Simulation summary

Compound & System & Theory & Remark & Result \\
\hline
OH-terminated amorphous Al2O3 (7.2 OH nm⁻²) & reaction butanal → butanal* (bound by its C and its O), 1.11 nm² supercell & HSE06-D3(BJ)//r2SCAN+rVV10 & r2SCAN+rVV10 missed its lab check on barriers; one patch of a glass that a learned potential made; the slab has a lower form & ΔETS (vs. separated reactants) -0.59 eV \\
amorphous Si3N4 with 4.3 NH2 and 4.3 NH per nm² & reaction [C6H4N3]* + HfCp(NMe2)3 → NMe2* + [C6H4N3]Hf(C5H5)(NMe2)2 (HfCp(NMe2)3 = (cyclopentadienyl)tris(dimethylamido)hafnium) at a full inhibitor layer of benzotriazole (bound by benzotriazole + NH2* → C6H4N3* + NH3; 3.4 per nm²), 1.16 nm² cell & rev-vdW-DF2//r2SCAN+rVV10 & not checked against measurements; from a constrained structure, not a true saddle; its edge-sharing tetrahedra may be unusually reactive; one patch of a glass that a learned potential made; the slab has a lower form & ΔETS (vs. separated reactants) 4.46 eV; activation barrier relative to the adsorbed state 5.14 eV \\
bare Ru(0001) & reaction MoO2Cl2 → MoOCl2* + O* at a full inhibitor layer of butylphosphonic acid (bound by BuPO3H2 → PC4H10O3* + ½ H2; 5.7 per nm²), 1.57 nm² cell & rev-vdW-DF2//r2SCAN+rVV10 & not checked against measurements; an inhibitor lifts off the surface, over an unknown barrier; includes a rearrangement of the surface; other bonds change too; the inhibitors move aside, over an unknown barrier; the reference layer relaxed to a lower form; the top may be a constrained point on the way into the layer & ΔETS (vs. separated reactants) 1.35 eV; change in transition-state energy on inhibition, inhibited minus uninhibited, most favourable site on each surface 3.87 eV \\
OH-terminated amorphous SiO2 (4.1 OH nm⁻²) & reaction O-H* + RuO4 → O-RuO3(OH)* at a full inhibitor layer of acetic acid (bound by AcOH + OH* → C2H3O2* + H2O; 3.4 per nm²), less one molecule per cell,, 1.45 nm² supercell & rev-vdW-DF2//r2SCAN+rVV10 & not checked against measurements; one patch of a glass that a learned potential made; the slab has a lower form & ΔETS (vs. separated reactants) 0.89 eV; activation barrier relative to the adsorbed state 1.27 eV; change in transition-state energy on inhibition, inhibited minus uninhibited, most favourable site on each surface 0.18 eV; reaction energy from the separated reactants to the adsorbed products 0.68 eV \\
bare W(110) surface & reaction HfCp2Cl2 → Hf(C5H5)2Cl* + Cl* (HfCp2Cl2 = dichlorobis(cyclopentadienyl)hafnium) at a full inhibitor layer of bis(dimethylamino)dimethylsilane (bound by SiMe2(NMe2)2 → SiC4H12N* + C2H6N*; 1.3 per nm²), 1.48 nm² supercell & r2SCAN+rVV10 & not checked against measurements; its electronic state is in doubt; the inhibitors move aside, over an unknown barrier & ΔETS (vs. separated reactants) 0.98 eV; activation barrier relative to the adsorbed state 1.43 eV \\
amorphous SiOCN (hydrogen content 11 at.%, cell composition Si40O40N18C10H14) & reaction Si-O + H2 → Si-H + H-O of one molecule with one Si-O bond, at one 1.68 Å bond picked for a low transition state, with the attacked Si bonded to 2 O, 1 N and 1 C, and the leaving O to 2 Si at an angle of 153° to the bond & r2SCAN on r2SCAN+rVV10 geometries & barely checked against measurements; the glass is a bond-switching model; probably about 0.2 eV too low, to judge by coupled cluster on molecules & transition state energy ETS (referenced to the free gas and pristine glass) 1.80 eV; transition-state energy above the molecule's lowest state beside the bond 1.83 eV \\
bare Mo(110) surface & reaction Mo(PhEt)2 → Mo(PhEt)* + PhEt* (Mo(PhEt)2 = bis(ethylbenzene)molybdenum) at a full inhibitor layer of butylphosphonic acid (bound by BuPO3H2 → PC4H10O3* + ½ H2; 5.9 per nm²), 1.54 nm² supercell & optB88-vdW//r2SCAN+rVV10 & not checked against measurements; a structure isn't fully relaxed; a surface atom is drawn up, over an unknown barrier; from a constrained structure, not a true saddle; its electronic state is in doubt & ΔETS (vs. separated reactants) 8.16 eV; activation barrier relative to the adsorbed state 8.85 eV; change in transition-state energy on inhibition, inhibited minus uninhibited, most favourable site on each surface 11.08 eV \\
amorphous La2Si2O7 & reaction Si-O + H2O → Si-OH + H-O of one molecule with one Si-O bond, at one 1.64 Å bond picked as typical, with the attacked Si bonded to 4 O, and the leaving O to 1 Si and 2 La at angles of 95° and 118° to the bond & r2SCAN+rVV10 & barely checked against measurements; a learned potential made the glass; other bonds change too; probably about 0.2 eV too low, to judge by coupled cluster on molecules; the search is unsure in glasses with a metal; the highest of 3 saddles; a higher saddle may lie on the way & transition state energy ETS (referenced to the free gas and pristine glass) 1.13 eV \\